Computed values

corundum (aluminium oxide), hafnium-for-aluminum substitution neighboring a lanthanum-for-aluminum substitution (Hf$_{\mathrm{Al}}$–La$_{\mathrm{Al}}$), charge +2, spin 1/2, about C1 symmetry, nucleus: Al with 6 O at 1.77 to 2.23 Å, 2.23 Å from the atom with the most spin by r2SCAN on HSE06 geometries → ²⁷Al quadrupolar coupling constant -8.06 MHz, Voronoi spin population of the atom -0.004 electrons